DFT results

Pb2InTaO6 (space group C2/m) / r2SCAN meta-GGA / mean electron mass: 0.34 m_e
AlFeTlF₆ (space group C2) / r2SCAN+U / mean electron mass: 2.50 m_e
Ga₃Pb₅F₁₉ (space group I4cm) / r2SCAN meta-GGA / mean electron mass: 1.40 m_e
MgCa₃Si₂O₈ (space group C2/c) / r2SCAN meta-GGA / mean electron mass: 0.51 m_e
LiPtS₂O₈ (space group C2/m) / r2SCAN meta-GGA / mean electron mass: 2.00 m_e
NaCs₂SbF₆ (space group R3̄m) / r2SCAN meta-GGA / mean electron mass: 3.40 m_e
monoclinic BaCO₃ (space group P2₁/m) / r2SCAN meta-GGA / mean electron mass: 1.40 m_e
MgAsS₃ (space group C2/m) / r2SCAN+rVV10 / mean electron mass: 0.66 m_e